Computed values

crystal	space group	system	functional	remark	result
monoclinic HfO2	P21/c	Al on Hf's site next to Al on Hf's site, net spin 1 μB at charge -1 and 0 μB at charge -2, in a metastable form at charge -2	HISS + one-dimensional multiphonon theory with HSE06 coupling	one charge is never the lowest (negative U); one vibration describes it poorly; the carrier changes its orbital on the way; the host also self-traps holes; from an extrapolated curve; near or past the s-wave limit, so it only shows fast capture; such values missed their lab check badly, and real capture can be far faster	σ_p (direct multiphonon, 300 K, q = -2) 5.7e-12 cm²
cubic O3Sc2	Ia-3, No. 206	nickel atom occupying a scandium lattice site, on the 8a site with 6 O neighbours at a mean 2.12 Å	DD-RSH-CAM	this method missed its lab check on levels	300 K emission peak width (FWHM) for capture of a CBM electron by the 0 charge state 0.73 eV
dissociation of adsorbed HCOOH into adsorbed COOH and H on C2H5-precovered Ru(0001) (4.9 C2H5 per nm²)	-	1.02 nm² cell	r2SCAN+rVV10//rev-vdW-DF2	not checked against measurements; the layer has a lower arrangement that the search missed; the search may have missed a lower arrangement of the layer	ΔE_r (each adsorbed species calculated separately) -0.91 eV
amorphous In-Ga-Zn oxide (In:Ga:Zn = 2:1:1)	-	In atom (bonded to 5 O; to 6 O without the defect; 3.65 Å from the defect) at an O vacancy (charge +2; the missing O was bonded to 1 In and 2 Ga; nearest metals Ga at 1.7 Å, Ga at 2.2 Å, In at 2.3 Å, Zn at 3.1 Å and In at 3.3 Å)	DFT-r2SCAN	such values missed their lab check, which had only other elements; a learned potential made the glass; includes a lasting rearrangement of the glass	C_Q(¹¹⁵In) 339 MHz; quadrupolar asymmetry parameter η_Q 0.59